## hydrogenated a-SiCN containing 21 atom % H (Si46N32C26H28 supercell), reaction Si-C + NH3 → Si-NH2 + H-C of one molecule with one Si-C bond, at one 1.91 Å bond picked as typical, with the attacked Si bonded to 2 N and 2 C, and the leaving C to 4 Si at angles of 98°, 118° and 137° to the bond
r2SCAN on r2SCAN+rVV10 geometries results
remark: the same calculation in r2SCAN+rVV10 missed its lab check on reaction energies; the glass is a bond-switching model; other bonds change too; this glass's gap and easiest reactions may be those of defects
product-state energy with the free molecule plus empty glass as the zero of energy (negative = more stable): 1.11 eV

## the reaction CH3C(CH2)CH2* → tmm* + H* on Ru/Si-terminated CsCl-type RuSi(110), tmm: trimethylenemethane
optB88-vdW//rev-vdW-DF2 results
remark: not checked against measurements
surface reaction energy ΔE, each adsorbate in its own cell: 0.41 eV

## methylated amorphous SiO2 as a model for SiOCH, with 2.8 Si–CH3 nm⁻² and 1.4 OH nm⁻², reaction OH* + BuPO3H2 → O2P(OH)Bu* + H2O (BuPO3H2 = butylphosphonic acid), 1.45 nm² cell
HSE06-D3(BJ)//r2SCAN+rVV10 results
remark: not checked against measurements; one patch of a glass that a learned potential made; the slab may have a lower form
ΔE_rxn (separated reactants → adsorbed products): -0.90 eV
ΔE_r for non-interacting reactants going to non-interacting products: -0.42 eV
net reaction energy with reactants and products at infinite separation and the surface annealed: -0.56 eV
ΔE_des (gaseous product): 0.48 eV

## the reaction Co(CH2CHCH2)(CO)* → Co(CH2CHCH2)* + CO* on Al/Co-terminated CoAl(110)
optB88-vdW//rev-vdW-DF2 results
remark: this method puts whole depositions too far uphill; the program warned about an electronic state
surface reaction energy ΔE, each adsorbate in its own cell: -0.43 eV

## otherwise H-covered (11-20) surface of 4H-SiC, reaction NH2* → NH* + H* (decomposition of an adsorbed fragment; the group's H moves to a surface C atom that is bonded to its site) at two bonded surface atoms (Si-NH2 and bare C), 1.07 nm² cell
rev-vdW-DF2//r2SCAN+rVV10 results
remark: not checked against measurements
ΔE_rxn: 0.41 eV

## the reaction Ti(CH3CH(CH3)O)3(NH)* → Ti(CH3CH(CH3)O)3N* + H* on N/Ti-terminated TiN(100)
RPBE//rev-vdW-DF2 results
remark: this method puts whole depositions too far uphill
surface reaction energy ΔE, each adsorbate in its own cell: 0.81 eV

## Mo(110) with 0.9 Cl per nm² on its terrace, etch step *Mo + *Cl → MoCl(g) (the Mo is an adatom, and takes Cl from the terrace), 1.12 nm² cell
r2SCAN+rVV10 results
remark: not checked against measurements; the open-shell product is less sure
ΔE_rxn including desorption of the products: 5.54 eV
energy to desorb the gaseous product: 5.04 eV

## clean Cu(111) surface, reaction [C2H5O]* + HfCp(NMe2)3 → NMe2* + [C2H5O]Hf(C5H5)(NMe2)2 (HfCp(NMe2)3 = (cyclopentadienyl)tris(dimethylamido)hafnium) at a full inhibitor layer of ethanol (bound by EtOH → C2H5O* + ½ H2; 4.7 per nm²), 1.48 nm² cell
rev-vdW-DF2//r2SCAN+rVV10 results
remark: not checked against measurements
ΔE_rxn (separated reactants → adsorbed products): 0.15 eV

## hydroxylated monoclinic HfO2(-111) with 2.3 terminal and 2.3 bridging OH/nm², reaction O-H* + SiH3(NSi2H6) → O-SiH3* + disilazane (first ligand exchange), 1.31 nm² cell
r2SCAN+rVV10 results
remark: not checked against measurements; other bonds change too
energy change on going from the separated reactants to the separated products: -0.55 eV
energy change from separated reactants to products still adsorbed on the surface: -1.02 eV
desorption energy of the volatile product: 0.47 eV

## elementary step Hf(NH2)Cl3* → Hf(NH)Cl3* + H* at the Hf/N-terminated (100) surface of HfN
r2SCAN+rVV10//rev-vdW-DF2 results
remark: this method puts whole depositions too far uphill; the program warned about an electronic state
surface reaction energy ΔE, each adsorbate in its own cell: -0.49 eV

## Rh(111) at a terrace loading of 4.0 Br/nm², etch step *RhBr2 + *Br → RhBr3(g) (the Rh is an adatom, and takes Br from the terrace), 0.99 nm² cell
rev-vdW-DF2//r2SCAN+rVV10 results
remark: not checked against measurements; its electronic state is in doubt; r2SCAN+rVV10's magnetism here may be an artefact; the open-shell product is less sure
ΔE_rxn including desorption of the products: 4.99 eV
negative of the adsorption energy of the gaseous product in its most stable adsorbed form found: 5.18 eV

## amorphous Si4O5N2, reaction Si-N + HF → Si-F + H-N of one molecule with one Si-N bond, at one 1.73 Å bond picked as typical, with the attacked Si bonded to 2 O and 2 N, and the leaving N to 3 Si at angles of 107° and 129° to the bond
PBE0-D3(BJ) on r2SCAN+rVV10 geometries results
remark: the same calculation in r2SCAN+rVV10 missed its lab check on reaction energies; a learned potential made the glass; the attacked bond doesn't fully break
product-state energy with the free molecule plus empty glass as the zero of energy (negative = more stable): 0.40 eV